DFT results

At the LDA level, rhombohedral ordered HfS1.75Se0.25 (space group R3m) (remark: doubtful: it includes the strain energy of another functional's geometry) shows an enthalpy of formation of -1.64 eV atom⁻¹.

According to PBE, La5Fe3Al2 (space group I213) has an enthalpy of formation of -0.10 eV atom⁻¹.

According to PBEsol, tetragonal In2Ga2Al3P7 (space group I-4m2) has an enthalpy of formation of -0.41 eV atom⁻¹.

At the PBE+U level, triclinic Cs2Fe3CoF10 (space group P-1) shows an enthalpy of formation of -2.65 eV atom⁻¹.

At the PBE+D2 level, trigonal CoCu2 (space group P-3m1) (remark: doubtful: it includes the strain energy of another functional's geometry) shows an enthalpy of formation of 0.11 eV atom⁻¹.

At the r²SCAN level, TaWCN (space group P3m1) shows an enthalpy of formation of -0.46 eV atom⁻¹.

At the PBE+D3(BJ)+SOC level, Li4Na2HgPb (space group P4/mmm) (remark: doubtful: it includes the strain energy of another functional's geometry) shows an enthalpy of formation of -0.27 eV atom⁻¹.

According to PBE+U, rhombohedral Cu3NiO3 (space group R-3c) has an enthalpy of formation of -0.62 eV atom⁻¹.

According to MACE-MPA-0 (machine-learned potential), spinel tricobalt tetrasulfide has an enthalpy of formation of -0.44 eV atom⁻¹. Experimentally, it has a formation enthalpy of -347.5 kJ/mol (linnaeite, 298 K).

At the PET-MAD-S 1.6 (machine-learned potential) level, monoclinic AlB3N2P2 (space group Cm) shows an enthalpy of formation of -0.50 eV atom⁻¹.

At the PBEsol level, monoclinic Mn2SiWO7 (space group Cm) shows an enthalpy of formation of -2.07 eV atom⁻¹.

According to LDA, cubic ordered Cd0.25Zn0.75O (space group P-43m) has an enthalpy of formation of -1.58 eV atom⁻¹.